Within r²SCAN, an O atom (neighbours Ga at 1.81 Å (which has 4 O), In at 2.06 Å (4 O), In at 2.15 Å (6 O); 3.75 Å from the defect) at interstitial H (charge -1; as H on metal; nearest metals In at 1.9 Å, In at 2.2 Å, Ga at 2.6 Å, Ga at 2.6 Å and Zn at 2.8 Å) in InGaZnO₄ (amorphous) (remark: not checked against measurements; a learned potential made the glass; usually not the lowest form at this charge; without the cell's charged background, about 0.2 eV higher per unit of positive charge; with the core hole its sign may differ) is found to have an initial-state O 1s binding-energy shift (relative to its element's mean in the defect-free film) of -0.29 eV and an initial-state O 1s binding-energy shift (relative to the same atom without the defect) of -0.41 eV.